First-principles data

crystal & symmetry & case & method & result \\
\hline
Al2 Cd2 Se6 Zn1 & P1 & - & r²SCAN & calculated density 4.668 g/cm³; mean nearest-neighbour (NN) spacing 2.430 angstrom; a-axis lattice constant 7.132 angstrom; cell parameter along the b axis 7.145 angstrom; c 7.736 angstrom; mean separation ⟨d⟩ between zinc and its 4 closest neighbors 2.465 angstrom \\
Co2 Hf1 Si2 & I4/mmm & biaxially strained by -3% in the (100) plane & r²SCAN & c 9.268 angstrom; calculated density 9.296 g/cm³; mean nearest-neighbour (NN) spacing 2.307 angstrom; smallest first-neighbour distance of silicon 2.173 angstrom; longest Si bond length in the first coordination shell 2.263 angstrom; ε$_{zz}$ (z normal to the (100) plane) 2.431 % \\
Y2Ga3Al3 & Pmmm & - & PBEsol & Debye temperature from elastic constants 398.1 K \\
Au2 Mg1 Sn1 Sr1 & I$\bar{4}$m2 & - & r²SCAN & ρ × λ parallel to the c axis 15.93 10⁻¹⁶ Ω m² \\